First-principles data

W2Fe6SiGe3 in No. 107, -2.4% biaxial strain parallel to (001) by PET-OMAD-S (machine-learned potential) -> E(ε) − E(0) 16.44 meV per atom, average in-plane stress (tensile positive) -9.668 GPa
CrV3P4 in No. 6, -1% biaxial strain parallel to (001) by r²SCAN -> E(ε) − E(0) 2.322 meV per atom, average in-plane stress (tensile positive) -2.897 GPa
Nb2MoO8 in Cmm2, +3% biaxial strain in the (001) plane by HSE06 (remark: doubtful: two programs disagree under PBEsol) -> E(ε) − E(0) 37.10 meV per atom
C7H3ClN2O2 in No. 2, -1.6% [010] uniaxial strain by r2SCAN+D3(BJ) -> E(ε) − E(0) 0.102 meV per atom, axial stress under uniaxial loading (tensile positive) -0.121 GPa
Ba3Sn2O7 in No. 65, -1.6% biaxial strain parallel to (100) by r²SCAN -> E(ε) − E(0) 4.123 meV per atom, average in-plane stress (tensile positive) -2.410 GPa
In2HfBr2I4 in No. 12, +1.5% biaxial strain parallel to (100) by PBEsol -> E(ε) − E(0) 1.352 meV per atom, average in-plane stress (tensile positive) 0.401 GPa
Nb2MoWSe8 in Pm, +2% biaxial strain in the (001) plane by r2SCAN+D3(BJ) -> E(ε) − E(0) 10.88 meV per atom, average in-plane stress (tensile positive) 4.103 GPa
Y6ScInN8 in No. 10, +1.6% [100] uniaxial strain by PET-OMat-S (machine-learned potential) -> E(ε) − E(0) 2.813 meV per atom, axial stress under uniaxial loading (tensile positive) 3.944 GPa